RuCuTi₂ [P4/mmm]
functional: rev-vdW-DF2
V/N: 14.4 A^3/atom

ordered AlTa₀.₅Nb₀.₅S₄ [C2], under biaxial strain of +3% in the (001) plane
functional: MACE-MPA-0 (machine-learned potential)
V/N: 29.0 A^3/atom

ordered Mg₀.₅Cd₀.₅S [R3̄m], under biaxial strain of +1.5% in the (0001) plane
functional: LDA
electron effective mass: 0.26 mₑ

Nb₂CN [Imma]
functional: PET-OMAD-S (machine-learned potential)
relative energy vs. P4/mmm ordering: -38.69 meV atom⁻¹